DFT results

formula, symmetry, method, absorption of a small sphere in water (400 to 700 nm) [μm²/μm³], absorption of a small sphere in water (700 to 1350 nm) [μm²/μm³]
Au2Sb3, R-3m, r2SCAN, 5.5, 1.7
LaMnPdSi2, I-4m2, r2SCAN, 15, 6.7
Ca2Ir2Pt, Immm, r2SCAN, 14, 4.7
orthorhombic LaMg10Zn2, "Fmmm, No. 69", r2SCAN, 11, 2.5
rhombohedral ScPd2Zn9, "R-3m, No. 166", r2SCAN, 13, 4.4
tetragonal Y2HfRh2, "P4/mbm, No. 127", r2SCAN, 13, 5.2
cubic K4CePa3O12, "Im-3m, No. 229", r2SCAN, 1.4, 2.6
orthorhombic Rh5Ir, "Amm2, No. 38", r2SCAN, 6.7, 1.9